harmonic transition-state theory on r2SCAN+rVV10//rev-vdW-DF2 predicts that the reaction cyclo[C(CC)CHCHCHCH]* → CHCHCHCHCCC* on Mo(110) precovered with 10.7 O per nm² (cell cross-section 1.12 nm^2) (remark: the same calculation in rev-vdW-DF2 missed its lab check on clean surfaces' barriers; the layer rearranges into a higher form than its reference, and a lower one may exist; the layer has a lower arrangement that the search missed; the barrier may be far too high, as the path may not begin at the reactant's lowest pose) has a log10 of the forward rate coefficient in s⁻¹ at 200 °C of -1.9, a log10 of the forward rate coefficient in s⁻¹ at 300 °C of 0.7, a log10 of the forward rate coefficient in s⁻¹ at 400 °C of 2.6 and a log10 of the reverse rate constant in s⁻¹ at 300 °C of 4.4.